According to vdW-DF3-opt2, α-germanium telluride has a bulk modulus of 37 GPa. In experiments on GeTe (R3m), the bulk modulus is 49.9 GPa.